DFT results

Task: estimate the r2SCAN meta-GGA result for LaY3N4 in Pm-3m.
Answer: mean atomic volume 16 Å³/atom

Task: estimate the MACE-MPA-0 (machine-learned potential) result for LaFe2PN in Cmcm.
Answer: mean atomic volume 13 Å³/atom

Task: estimate the r2SCAN meta-GGA result for In2Al6As6BiSb in Cm.
Answer: mean atomic volume 26 Å³/atom

Task: estimate the PET-OMat-S (machine-learned potential) result for BaAg5Zn2 in Immm.
Answer: mean atomic volume 22 Å³/atom

Task: estimate the SevenNet-l3i5 (machine-learned potential) result for In3Au6BiSb2 in Cm.
Answer: mean atomic volume 24 Å³/atom

Q: What does PET-OMat-S (machine-learned potential) give for Mg3Sc4Rh in P4/mmm?
A: The mean atomic volume is 22 Å³/atom.

Task: estimate the PET-OMat-S (machine-learned potential) result for CaY2Au2CuIn3 in Amm2.
Answer: mean atomic volume 23 Å³/atom

Q: What does PET-OMAD-S (machine-learned potential) give for TiOs2Si in Fm-3m?
A: The mean atomic volume is 13 Å³/atom.

Q: What does SevenNet-l3i5 (machine-learned potential) give for TiZrCoSi2 in F222?
A: The mean atomic volume is 15 Å³/atom.

Task: estimate the DFT (PBEsol) result for KIBr2 in R-3m.
Answer: mean atomic volume 48 Å³/atom

Task: estimate the DFT (PBEsol) result for YMn2Si in R3m.
Answer: mean atomic volume 16 Å³/atom

Q: What does PET-OMat-S+D3(BJ) (machine-learned potential) give for InGaSbAlAs4 in I-4?
A: The mean atomic volume is 27 Å³/atom.

Q: What does r2SCAN meta-GGA give for AlGa3Sb2As2 in Amm2 (remark: doubtful: two programs disagree under PBEsol)?
A: The mean atomic volume is 27 Å³/atom.

Task: estimate the r²SCAN+D3(BJ)-ATM result for HfZrO in Cmmm.
Answer: mean atomic volume 16 Å³/atom

Q: What does PET-MAD-S 1.6 (machine-learned potential) give for Mo2Al in P-3m1?
A: The mean atomic volume is 15 Å³/atom.

Task: estimate the MACE-MPA-0 (machine-learned potential) result for Hf3Ru2Ni in P4/mmm.
Answer: mean atomic volume 17 Å³/atom